Q: What does rev-vdW-DF2 give for Al(CH3)2/W(110) (remark: some starts fell apart, so it may be short-lived)?
A: The Bader charge on the adsorbate (net) is 0.31 e, the Δφ on adsorption at 1.14 nm² per adsorbate is -0.33 eV and the highest unscaled harmonic adsorbate frequency ω_max is 3031 1/cm.

Task: estimate the rev-vdW-DF2 result for SiCl2OC(CH3)(CHC(CH3)(O)) adsorbed on Si-terminated MnP-type RhSi(011) (axes b < a < c) (remark: some starts fell apart, so it may be short-lived).
Answer: Bader charge on the adsorbate (net) -1.38 e, Δφ on adsorption at 1.58 nm² per adsorbate 0.02 eV and highest unscaled harmonic adsorbate frequency ω_max 3062 1/cm

Task: estimate the r2SCAN+rVV10 result for Rh(111) with adsorbed TiF4 and no other surface species or termination layer (adsorbed as the whole molecule, 1.01 per square nanometre).
Answer: Bader charge on the adsorbate (net, positive for electron loss) -0.49 e and adsorption-induced work function change 0.59 eV

Task: estimate the rev-vdW-DF2 result for Mo(CH3)Cl4/Mo(321) (remark: some starts fell apart, so it may be short-lived).
Answer: Bader charge on the adsorbate (net) -1.46 e, Δφ on adsorption at 1.11 nm² per adsorbate 0.44 eV and highest unscaled harmonic adsorbate frequency ω_max 3035 1/cm

Q: What does r2SCAN+rVV10 give for GeH4 on clean NiSi(010) (Pnma setting, b the shortest axis) (adsorbed as the whole molecule, 0.89 per square nanometre) (remark: partly dissociated, with a bond stretched by over 18%; the thin slab distorts; the surface is metastable, as it has a lower form; at best metastable, as a reacted form is lower in r2SCAN+rVV10)?
A: The Bader charge on the adsorbate (net, positive for electron loss) is -0.09 e and the adsorption-induced work function change is -0.27 eV.

Q: What does r2SCAN+rVV10 give for 1,3-dimethylimidazol-2-ylidene adsorbed on Si(100)-(2×1), with one OH and one H on each dimer, and every OH on the same side of the row (adsorbed as the whole molecule, 0.85 per square nanometre) (remark: at best metastable, as a reacted form is lower in r2SCAN+rVV10)?
A: The Bader charge on the adsorbate (net, positive for electron loss) is 0.14 e and the vacuum energy level shift on adsorption is -1.22 eV.

Q: What does r2SCAN+rVV10 give for SiH3Cl adsorbed on bare cubic TaN(100), distorted (coverage 0.65 per nm², intact) (remark: partly dissociated, with a bond stretched by over 18%; distant slab atoms move, so it may depend on the cell's size; the thin slab distorts; the surface is metastable, as it has a lower form; at best metastable, as a reacted form is lower in r2SCAN+rVV10)?
A: The Bader charge on the adsorbate (net, positive for electron loss) is -0.66 e and the adsorption-induced work function change is 0.78 eV.

Q: What does rev-vdW-DF2 give for CH2N(CH2)CHC adsorbed at the Ni-terminated (100) face of δ-Ni2Si, with axes b < a < c?
A: The Bader charge on the adsorbate (net) is -1.04 e, the Δφ on adsorption at 1.05 nm² per adsorbate is -0.50 eV and the highest unscaled harmonic adsorbate frequency ω_max is 3062 1/cm.

Task: estimate the r2SCAN+rVV10 result for aniline adsorbed on 4H-SiC(0001), with one OH on each top Si atom (adsorbed as the whole molecule, 1.02 per square nanometre) (remark: an idealized termination).
Answer: Bader charge on the adsorbate (net, positive for electron loss) 0.08 e and vacuum energy level shift on adsorption -0.48 eV

Task: estimate the r2SCAN+rVV10 result for SiMe4 adsorbed on amorphous HfO2 with 6.7 OH per nm² (adsorbed as the whole molecule, 0.84 per square nanometre) (remark: one small patch, and a learned potential made the glass).
Answer: Bader charge on the adsorbate (net, positive for electron loss) 0.01 e and vacuum energy level shift on adsorption -0.03 eV

Q: What does r2SCAN+rVV10 give for Hf(NMe2)4 adsorbed on a free monolayer of MoS2 (coverage 0.72 per nm², intact)?
A: The Bader charge on the adsorbate (net, positive for electron loss) is 0.11 e and the vacuum energy level shift on adsorption is -0.33 eV.

Q: What does rev-vdW-DF2 give for SiH2F adsorbed on Si-terminated Mo3Si(110)?
A: The Bader charge on the adsorbate (net) is -0.34 e, the Δφ on adsorption at 1.35 nm² per adsorbate is 0.33 eV and the highest unscaled harmonic adsorbate frequency ω_max is 2086 1/cm.

Task: estimate the rev-vdW-DF2 result for AlCl on Al/Ni-terminated NiAl(110) with 10.7 preadsorbed O atoms/nm² (cell cross-section 0.94 nm^2).
Answer: Bader charge on the adsorbate (net) 1.70 e, work function change upon adsorption, ΔΦ 0.45 eV and highest unscaled harmonic adsorbate frequency ω_max 566 1/cm

Q: What does rev-vdW-DF2 give for Co(cyclo[CCHCHCHCH]) adsorbed on Si-terminated CoSi2(111) precovered with 2.0 Co(Cp) per nm² (cell cross-section 1.49 nm^2)?
A: The Bader charge on the adsorbate (net) is -0.71 e, the work function change upon adsorption, ΔΦ is 0.00 eV and the highest unscaled harmonic adsorbate frequency ω_max is 3135 1/cm.

Q: What does r2SCAN+rVV10 give for acetone adsorbed on Co(0001), with a full layer of H in fcc hollows (adsorbed as the whole molecule, 1.19 per square nanometre) (remark: at best metastable, as a reacted form is lower in r2SCAN+rVV10)?
A: The Bader charge on the adsorbate (net, positive for electron loss) is -0.02 e, the adsorption-induced work function change is -0.44 eV and the modulus of the adsorbate's Hirshfeld-projected spin magnetic moment is 0.00 μB.

Q: What does rev-vdW-DF2 give for SiH3SiH2 adsorbed on the Si-terminated Mo5Si3(110) surface?
A: The Bader charge on the adsorbate (net) is -0.21 e, the Δφ on adsorption at 1.01 nm² per adsorbate is -0.06 eV and the highest unscaled harmonic adsorbate frequency ω_max is 2144 1/cm.

Task: estimate the rev-vdW-DF2 result for SiHF on Ru/Si-terminated RuSi(110) (CsCl prototype).
Answer: Bader charge on the adsorbate (net) 0.25 e, Δφ on adsorption at 0.97 nm² per adsorbate 0.28 eV and highest unscaled harmonic adsorbate frequency ω_max 2086 1/cm

Q: What does r2SCAN+rVV10 give for SiH3(NMe2) adsorbed on AlN(0001), with NH2 on three in four of the top Al atoms and NH3 on the rest (adsorbed as the whole molecule, 1.00 per square nanometre) (remark: the slab has an unscreened polarization field)?
A: The Bader charge on the adsorbate (net, positive for electron loss) is 0.01 e and the vacuum energy level shift on adsorption is -0.13 eV.

Task: estimate the rev-vdW-DF2 result for CH2NCHC* on Co/Si-terminated CoSi(100).
Answer: Bader charge on the adsorbate (net) -2.15 e, Δφ on adsorption at 1.17 nm² per adsorbate -0.32 eV and highest unscaled harmonic adsorbate frequency ω_max 3029 1/cm

Q: What does rev-vdW-DF2 give for silicon adatom on the (111) face of Al3Sc with both aluminum and scandium in the terminating layer?
A: The Bader charge on the adsorbate (net) is -1.56 e, the Δφ on adsorption at 1.16 nm² per adsorbate is 0.01 eV and the highest unscaled harmonic adsorbate frequency ω_max is 237 1/cm.

Task: estimate the rev-vdW-DF2 result for NBN adsorbed on Ir(211).
Answer: Bader charge on the adsorbate (net) -0.96 e, Δφ on adsorption at 1.09 nm² per adsorbate 0.04 eV and highest unscaled harmonic adsorbate frequency ω_max 1148 1/cm

Task: estimate the r2SCAN+rVV10 result for MeOH adsorbed on hydroxylated wurtzite ZnO(10-10), with 3.0 terminal OH, 3.0 bridging OH and 3.0 H2O per nm² (adsorbed as the whole molecule, 0.75 per square nanometre).
Answer: Bader charge on the adsorbate (net, positive for electron loss) -0.02 e and vacuum energy level shift on adsorption -0.07 eV

Q: What does r2SCAN+rVV10 give for ReF6 adsorbed on the hydroxylated (0001) surface of α-Al2O3, with 15.3 bridging OH groups per nm² (adsorbed as the whole molecule, 0.73 per square nanometre) (remark: a bond of the surface opens)?
A: The Bader charge on the adsorbate (net, positive for electron loss) is -0.57 e, the vacuum energy level shift on adsorption is 1.88 eV and the modulus of the adsorbate's Hirshfeld-projected spin magnetic moment is 0.88 μB.

Task: estimate the rev-vdW-DF2 result for SiH3SiHSiH3 adsorbed at the (011) face of IrSi with Si termination (axis convention b < a < c) (remark: an adsorbate has partly split; some starts fell apart, so it may be short-lived).
Answer: Bader charge on the adsorbate (net) 0.67 e, Δφ on adsorption at 1.57 nm² per adsorbate -0.25 eV and highest unscaled harmonic adsorbate frequency ω_max 2147 1/cm